DFT results

MgSn₂Pb₂Se₅ [Cm, monoclinic]
functional: SCAN+rVV10
remark: doubtful: it includes the strain energy of another functional's geometry
formation energy from the elements: -0.64 eV/atom

Zn₂TiO₄ [P4₃22, tetragonal]
functional: PBEsol
formation energy from the elements: -2.17 eV/atom
measured: formation enthalpy = -1649.8 kJ/mol (tetragonal, 298 K)